Computed values

At the MACE-MPA-0 (machine-learned potential) level, the (001) face of SnGe (Pmma) (d_slab = 18.5 Å, hydrogen termination) shows an E_surf with the bulk solid and H2 molecules as reference states of 0.707 J m-2.

According to DFT-PBE, the (110) face of zinc-blende SiGe (d_slab = 5.9 Å, hydrogen termination) (remark: doubtful: it includes the strain energy of another functional's geometry) has an E_surf with the bulk solid and H2 molecules as reference states of 0.128 J m-2.

At the PET-MAD-S 1.6 (machine-learned potential) level, the (111) face of diamond cubic Si (d_slab = 12.6 Å, hydrogen termination) shows an E_surf with the bulk solid and H2 molecules as reference states of 0.205 J m-2.

At the DFT-PBE level, the (001) face of Ge-I (d_slab = 14.4 Å, hydrogen termination) shows an E_surf with the bulk solid and H2 molecules as reference states of 0.610 J m-2.

At the MACE-MPA-0+D3(BJ) (machine-learned potential) level, the (111) face of diamond (C) (d_slab = 16.5 Å, hydrogen termination) shows an E_surf with the bulk solid and H2 molecules as reference states of -1.577 J m-2.

According to revPBE, the (110) surface of 3C-SiC (F-43m) (13.9 Å film, hydrogen-capped) (remark: doubtful: it includes the strain energy of another functional's geometry) has an E_surf with the bulk solid and H2 molecules as reference states of -0.105 J m-2.